Calculated properties

compound	space group	system	method	remark	result
PtNi₃O₆	R3, rhombohedral	+3% biaxial strain parallel to (0001), zero out-of-plane strain	DFT (r2SCAN)	-	mean distance to the closest neighbouring atom 1.962 Å; smallest first-neighbour distance of oxygen 1.932 Å; largest O–ligand distance in the first coordination shell 2.217 Å
KLi₂P	Fm3̄m, cubic	-	optPBE-vdW	-	volume per atom 18.5 Å³/atom
CdHgS₂	R3m, rhombohedral	under an applied pressure of 6 GPa	Stillinger-Weber (force field)	-	minimum optical phonon frequency ω_min at the Γ point (imaginary modes negative) 45.07 cm-1
Ag₂HgSnS₃Se	Cm, monoclinic	-	DFT (PBEsol)	-	minimum optical phonon frequency ω_min at the Γ point (imaginary modes negative) 23.68 cm-1
CsNaPH	P3m1, trigonal	under an applied pressure of 1 GPa	DFT (r2SCAN)	-	unit-cell edge length a 5.043 Å; lattice constant c 4.729 Å; crystal density 2.996 g/cm³; mean distance to the closest neighbouring atom 2.212 Å; smallest first-neighbour distance of hydrogen 1.438 Å; largest H–ligand distance in the first coordination shell 1.438 Å
CsCdAs	P4/nmm, tetragonal	-	GW (G0W0@HSE06)	-	calculated min. direct gap 1.060 eV
Ba₄AsI₅	C2/m, monoclinic	-	hybrid DFT (HSE06)	-	volume per atom 50.0 Å³/atom
L10 VPt	-	-1% isotropic strain within the (001) plane	WC	-	minimum optical phonon frequency ω_min at the Γ point (imaginary modes negative) 174.7 cm-1
CaZrIr₂	P4/mmm, tetragonal	-	PET-OMat-S (machine-learned potential)	-	formation energy from the elements -0.64 eV atom⁻¹
ScHfTi4	P-6	-	DFT (PBEsol)	-	speed of sound (shear waves, polycrystal) 2.842 km/s; θD from elastic constants 357.0 K
CaPtAs₂O₈	C2/m, monoclinic	+2% biaxial strain parallel to (001), zero out-of-plane strain	DFT (PBEsol)	without LO-TO splitting	highest optical phonon frequency at Γ 906 cm-1
K₃CuO₂	Ibam, orthorhombic	-	hybrid DFT (HSE06)	-	crystal density 2.897 g/cm³; mean distance to the closest neighbouring atom 2.242 Å; unit-cell edge length a 5.955 Å; lattice parameter b 11.57 Å; lattice constant c 7.082 Å; ⟨d⟩ from the Cu site to its 2 NNs 1.847 Å
SnAg₄In₃	P6̄m2, hexagonal	-	r2SCAN+SOC	doubtful	density of states within about 0.2 eV of the Fermi energy 0.422 states/eV per atom
Lu2GaTe	R-3m	-	WC	-	density of states within about 0.2 eV of the Fermi energy 0.337 states/eV per atom; average Fermi velocity 6.174 10⁵ m/s
LaNi₃ZnAl	P2/m, monoclinic	-	DFT (r2SCAN)	-	⟨d⟩ from the La site to its 18 NNs 3.178 Å
Ra₂YMoO₆	Fm3̄m, cubic	-	DFT (r2SCAN)	-	formation energy from the elements -3.00 eV atom⁻¹
ScWO₄	Cmmm, orthorhombic	-	DFT (r2SCAN)	-	formation energy from the elements -2.86 eV atom⁻¹
La₂CoSi	R3m, rhombohedral	-	hybrid DFT (HSE06)	-	calculated band-gap energy 0.00 eV
AlTiSiN	P6₃mc, hexagonal	-	DFT (r2SCAN)	-	formation energy from the elements -0.42 eV atom⁻¹
titanite-type CaGe2O5	C2/c	-3% uniaxial strain along [010], other dimensions held	DFT-LDA	-	strain energy 10.20 meV atom⁻¹; longitudinal stress in uniaxial tension (+) or compression (−) -10.13 GPa
ZnSnF₆	R3̄, rhombohedral	-	QSGW	-	calculated band-gap energy 10.14 eV
Ca₃MgO₄	Cmmm, orthorhombic	[001] axis strained uniaxially by +0.8%	DFT (r2SCAN)	-	volume per atom 12.8 Å³/atom
K₂TiBr₄Cl₂	I4/mmm, tetragonal	-	optB88-vdW	doubtful	effective mass of electrons 1.84 m_0
Ir2Zn3	R-3m	-	DFT (r2SCAN)	-	calculated band-gap energy 0.00 eV
Ti₂Ni₃Al	P4/mmm, tetragonal	at the lattice parameters of Ti₂Ru₃Al	DFT (r2SCAN)	-	density of states within about 0.2 eV of the Fermi energy 1.020 states/eV per atom
MgCdZn3S5	R3m	-	hybrid DFT (HSE06)	-	calculated band-gap energy 2.83 eV
CdHgZnSe₃	Pmm2, orthorhombic	at the lattice parameters of CdHgZnS₃	hybrid DFT (HSE06)	-	calculated band-gap energy 1.36 eV
RbNa2H3	Immm	+0.75% uniaxial strain along [001]	PET-MAD-S 1.6 (machine-learned potential)	-	volume per atom 18.0 Å³/atom
Lu₃CuO₆	P1̄, triclinic	-	DFT (PBEsol)	doubtful	directionally averaged hole effective mass (harmonic mean) 1.244 m_0
Ba₃Mg₃Sb₂AsH₃	R3, rhombohedral	-	MACE-MPA-0 (machine-learned potential)	-	minimum optical phonon frequency ω_min at the Γ point (imaginary modes negative) 64.43 cm-1
SrMgAgSn₂	I4̄m2, tetragonal	[001] axis strained uniaxially by -3%	DFT (r2SCAN)	doubtful	strain energy 6.449 meV atom⁻¹
Y₆WO₁₂	R3̄, rhombohedral	under uniaxial strain of +2.4% in the [0001] direction, other dimensions fixed	DFT (r2SCAN)	-	calculated band-gap energy 3.55 eV